crystal, symmetry, functional, remark, energy difference ΔE with respect to the P63/mmc phase [meV per atom]
copper monoselenide, P4/nmm, DFT (LDA), doubtful: it includes the strain energy of another functional's geometry, 11.18